1. Sn6SiO8 [F-43m]: HSE06 theoretical least direct gap 2.62 eV, density 5.16 g/cm³, energy above competing phases 53 meV/atom
2. S7 Sb2 Zn4 [No. 44]: r²SCAN+rVV10 theoretical least direct gap 1.63 eV
3. Br5 Cd2 Cs2 I1 [No. 97]: HSE06 theoretical least direct gap 1.72 eV, theoretical band gap with spin-orbit coupling 1.52 eV
4. C1 Cd2 Cl5 N1 [No. 8]: HSE06 theoretical least direct gap 3.73 eV
5. Cs2SiAsP [P-1]: r²SCAN+rVV10 theoretical least direct gap 1.86 eV
6. B1 F4 In1 [No. 216]: HSE06 theoretical least direct gap 5.80 eV, density 3.10 g/cm³, energy above competing phases 24 meV/atom
7. Cs4 Se1 Te3 Zr1 [No. 11]: HSE06 theoretical least direct gap 3.09 eV
8. Br7 Cs3 Sn2 [No. 139]: HSE06 theoretical least direct gap 1.30 eV
9. N1 O4 Pr1 [No. 54]: r²SCAN+rVV10 (remark: 4f levels left out) theoretical least direct gap 3.30 eV
10. Ge1 Hf1 Te4 [No. 31]: HSE06 theoretical least direct gap 1.09 eV
11. Nb2 Ni3 S8 [No. 55]: HSE06 theoretical least direct gap 1.06 eV
12. K2 O3 Ti1 [No. 63]: HSE06 theoretical least direct gap 5.19 eV